Simulation summary

Compound & Symmetry & System & Theory & Remark & γ_surf [J/m2] \\
\hline
GeSiB5 & C2 & (100) surface & r2SCAN+rVV10 & - & 2.20 \\
SiPF7(11-23) surface & R3m, No. 160 & - & r2SCAN+rVV10 & - & 0.10 \\
CaNiCo2O6(100) surface & Cmcm, No. 63 & non-spin-polarized & r2SCAN+rVV10 & - & 2.04 \\
ordered ZnSn0.5Si0.5Sb2(101) surface & I-4, No. 82 & - & r2SCAN & may be polar & 0.61 \\